1. triclinic Cs4TaAsS3 [P1]: HSE06+D3 formation energy -1.2 eV/atom
2. BaThO3 [Pnma]: r2SCAN+U formation energy -3.7 eV/atom
3. rhombohedral Ta3BeB5 [R32]: r2SCAN formation energy -0.7 eV/atom
4. LiMg3IrPtGa2 [P-3m1]: r2SCAN+rVV10 formation energy -0.6 eV/atom
5. monoclinic Hf6C2N5 [C2/m]: r2SCAN formation energy -1.5 eV/atom
6. rhombohedral Mg7Hg8ReSe8S8 [R3m]: r2SCAN+rVV10 formation energy -0.7 eV/atom
7. Sc2O3 [R-3c]: PBE0 formation energy -3.7 eV/atom [measured: Sc2O3 (cubic, Ia-3): formation enthalpy -1909 kJ/mol]
8. 2Ha-TaSe2: r2SCAN formation energy -0.9 eV/atom
9. trigonal LaSn4Te2 [P-3m1]: r2SCAN formation energy -0.6 eV/atom
10. monoclinic Ca2Y4Ir4Ge3Si3 [Cm]: r2SCAN formation energy -1.0 eV/atom
11. monoclinic BaSi2O2N2 [P2_1/c]: r2SCAN formation energy -2.3 eV/atom
12. orthorhombic BiCuSe2 [Pnma]: r2SCAN formation energy -0.3 eV/atom [measured: BiCuSe2 (phase not stated): formation enthalpy -105.9 kJ/mol (298 K, EMF)]